{"compound": "IrO2", "space_group": "P4_2/mnm", "system": "point defect Zn_Ir, rich limits set by the pure elements or spontaneous vacancies, ignoring other compounds", "method": "PBEsol on r2SCAN geometries", "remark": "not checked against measurements", "defect formation energy of dissolved Zn, Ir-rich chemical potentials, bulk Zn reference [eV]": -1.00, "defect formation energy of dissolved Zn, O-rich chemical potentials, bulk Zn reference [eV]": -3.65}
{"compound": "clean anatase-TiO2(101) slab", "system": "C atom (bonded to 3 H and Si; one of 3 alike) of intact adsorbed SiMe3(NMe2), coverage 0.86 per nm²", "method": "PBEsol ΔSCF on r2SCAN+rVV10 geometries", "remark": "not checked against measurements", "C 1s core-electron binding energy (CEBE) relative to that of C with 3 H and one Si as bonded neighbours in the free Me3SiNMe2 molecule [eV]": 0.09}
{"compound": "Ge-I", "system": "point defect Cu_Ge, at the measured lattice, charge 0, spin 1/2, about Cs symmetry, nucleus: Ge with 4 Ge at 2.45 to 2.46 Å, 3.99 Å from the atom with the most spin, mean of 2 alike", "method": "HSE", "remark": "probably depends on the cell's size; sensitive to the k-mesh; rough, as it's sensitive to the k-mesh; the isotropic part lacks core polarization", "smallest-magnitude principal value of the ⁷³Ge hyperfine tensor [MHz]": -1.50, "intermediate-magnitude principal value of the ⁷³Ge hyperfine tensor [MHz]": -1.97, "germanium-73 hyperfine interaction along the principal axis of strongest coupling [MHz]": -9.33}
{"compound": "Ni2Si", "space_group": "Pnma", "system": "Br trapped at a vacancy of Ni, the lowest of the inequivalent Ni sites, Br next to 9 Ni and 1 Si, one Si atom moved from its own site to a site of Ni, including the vacancy's formation, Br taken from Br2 gas, removed Ni referred to the pure element", "method": "RPBE on rescaled r2SCAN geometries", "remark": "not checked against measurements", "heat of solution without zero-point correction [eV]": 5.67, "impurity solution energy after r2SCAN zero-point correction [eV]": 5.69}
{"compound": "gas-phase insertion SiH(N(CH3)2)3 + SiF2 → CH3N(CH3)Si(N(CH3)2)(SiHF2)N(CH3)CH3", "method": "PBE0-D3(BJ)//ωB97X-D3(BJ)", "remark": "the same calculation in ωB97M-V missed its lab check on activation energies", "singlet TS enthalpy relative to isolated reactants (T = 298 K) [kJ mol⁻¹]": 51.3}
{"compound": "free-standing (100) slab of monoclinic (P21/c) Hf0.5Zr0.5O2 with 6 cation layers", "system": "Hf and Zr in alternate planes, with 1 × (O replaced by 2 F) on each face per 27 Å² cell", "method": "HSE06 on r2SCAN+rVV10 geometries", "remark": "not checked against measurements; the k-mesh can miss a band edge", "ionization energy averaged over both surfaces [eV]": 9.89, "average electron affinity (EA) of the top and bottom surfaces [eV]": 4.38}
{"compound": "clean In2O3(111) surface of the bixbyite phase", "system": "reaction In* + iPrOH(g) → In(OiPr)* + H* (on O) at a top In atom (originally bonded to 5 O), 1.78 nm² cell", "method": "RPBE//r2SCAN+rVV10", "remark": "not checked against measurements; a state may be metastable", "reaction energy of the ligand uptake step [eV]": -0.49}
{"compound": "reaction Rh(EtCp)(chd)(g) + 13 HCOOH(g) → Rh(s) + 26 CO(g) + 43/2 H2(g)", "system": "chd: 1,3-cyclohexadiene", "method": "RPBE//rev-vdW-DF2", "remark": "this method missed its lab check, putting depositions too far uphill", "reaction energy without zero-point or thermal corrections [eV]": 27.46, "free energy of reaction, ΔGr, at 200 °C and a partial pressure of 1 bar for each gas [eV]": -0.42, "free energy of reaction, ΔGr, at 300 °C and a partial pressure of 1 bar for each gas [eV]": -5.07, "free energy of reaction, ΔGr, at 400 °C and a partial pressure of 1 bar for each gas [eV]": -9.74}
{"compound": "zero-bias junction of FE HfO2(001) (Pca2_1) with N-terminated VN(111) on both sides", "system": "8 cation planes thick, rock-salt VN strained to fit the film, abrupt single-domain model, polarization counted from cubic fluorite", "method": "LDA on r2SCAN+rVV10 geometries", "remark": "not checked against measurements; an electrode reconstructed", "out-of-plane electric field in the film (negative when opposite to the polarization) [MV/cm]": 11.0}
{"compound": "adsorbate-free Co(0001) surface", "system": "ordered monolayer of the alkyne C20H38 (R-C≡CH → RCC* + ½ H2, R = octadecyl), 5.44 molecules per nm², 2 per cell", "method": "rev-vdW-DF2", "remark": "this kind of calculation missed its lab check; such changes were mostly too negative", "work function shift ΔΦ on coating [eV]": -1.43}
{"compound": "gaseous BMe2(CH2tBu)", "system": "name: dimethyl(neopentyl)borane", "method": "G0W0@ωB97X-D3(BJ)//ωB97X-D3(BJ)", "vertical ionization energy from occupied level 7 (counted from the HOMO, degenerate levels as one) [eV]": 13.8, "vertical ionization energy from occupied level 8 (counted from the HOMO, degenerate levels as one) [eV]": 14.2, "vertical ionization energy from occupied level 9 (counted from the HOMO, degenerate levels as one) [eV]": 14.5, "vertical ionization energy from occupied level 10 (counted from the HOMO, degenerate levels as one) [eV]": 14.9, "vertical ionization energy from occupied level 11 (counted from the HOMO, degenerate levels as one) [eV]": 15.4, "vertical ionization energy from occupied level 12 (counted from the HOMO, degenerate levels as one) [eV]": 15.6}
{"compound": "MoN", "space_group": "Pnma", "system": "vacancy-assisted Be migration, on Mo's site, paired with a vacancy of Mo, axes b < c < a", "method": "optB86b-vdW on r2SCAN geometries", "remark": "the same calculation in r2SCAN missed its lab check; the perfect host can distort, which makes this less sure; a structure wasn't relaxed in its final electronic state", "activation energy of diffusion at a fixed vacancy concentration [eV]": 2.08}
{"compound": "(0001)-oriented hexagonal La2O3 with a hydroxylated surface carrying 10.0 OH sites per nm²", "system": "surface O atom (bonded to H and La, and to Al of the adsorbate; 1.1 Å above the adsorbate-free surface's top heavy atom) beside the adsorbed product of the step O-H* + O-AlMe(OiPr)* → (O)2Al(OiPr)* + CH4 (earlier: AlMe2(OiPr) monomer binds at O-H and loses Me as CH4), coverage 0.83 per nm²", "method": "r2SCAN ΔSCF on r2SCAN+rVV10 geometries", "remark": "its lab check passed, but had no case like this; one of several forms of this termination; the surface is metastable, as it has a lower form; the substrate's O line converged slowly; the product may have lower forms", "initial-state component of the O 1s binding energy shift with respect to the substrate line [eV]": 1.52}
{"compound": "bilayer of HfSSe (S-Hf-Se from the bottom) with its upper layer shifted 5/12 of the cell's long diagonal from AbC CbA stacking", "system": "sites lettered from the bottom, anions in capitals, AbC AcB is at 1/3", "method": "r2SCAN+rVV10", "remark": "not checked against measurements", "total energy minus that of the AbC AcB-stacked structure [meV per unit cell]": 6.53, "interlayer distance between facing atomic planes [angstrom]": 3.199, "electrostatic potential offset between vacuum plateaus (top minus bottom) [mV]": -67.1}
{"compound": "cyclo[CH(SiCl2)CHCHCHCH](ads) → cyclo[CH(SiCl)CHCHCHCH](ads) + Cl(ads) on Mo/Si-terminated MoSi2(110) (tetragonal phase)", "method": "harmonic transition-state theory on optB88-vdW//rev-vdW-DF2", "remark": "the same calculation in rev-vdW-DF2 missed its lab check on barriers", "200 °C forward rate constant, log10(k/s⁻¹)": 12.2, "300 °C forward rate constant, log10(k/s⁻¹)": 12.3, "400 °C forward rate constant, log10(k/s⁻¹)": 12.4, "log10 kb (s⁻¹ per site, unit coverages) at 300 °C": 11.7}
{"compound": "amorphous In-Zn mixed oxide with a molar In-to-Zn ratio of 1:2", "system": "O atom (neighbours Zn at 1.97 Å (which has 4 O), Zn at 2.07 Å (5 O), In at 2.08 Å (5 O), In at 2.29 Å (5 O); 2.93 Å from the defect) at an O vacancy (charge 0; the missing O was bonded to 1 In and 3 Zn; nearest metals Zn at 1.7 Å, Zn at 1.8 Å, In at 2.2 Å, Zn at 2.7 Å and In at 3.0 Å), 1 eV broadening, energy scale calibrated to ZnO's measured peak", "method": "LAK with a full core hole on r2SCAN geometries", "remark": "not checked against measurements; a learned potential made the glass; it may ionize in a larger cell; includes a lasting rearrangement of the glass", "cross section at the 1st of 2 maxima in the O K-edge NEXAFS spectrum [Mb]": 0.56, "maximum cross-section σ_max of O K-edge absorption peak 2 of 2 [Mb]": 0.85}